Task: estimate the LAK on r2SCAN geometries result for an O atom (bonded to 1 Ga and 2 Zn; 3.04 Å from the defect) at interstitial H (charge -1; as H on metal; nearest metals Zn at 1.6 Å, Zn at 1.7 Å, Zn at 2.5 Å, Zn at 3.0 Å and Ga at 3.0 Å) in amorphous Ga-Zn mixed oxide with a molar Ga-to-Zn ratio of 1:5 (remark: such values missed their lab check; a learned potential made the glass; usually not the lowest form at this charge; includes a lasting rearrangement of the glass).
Answer: oxygen-17 quadrupolar coupling C_Q 4.20 MHz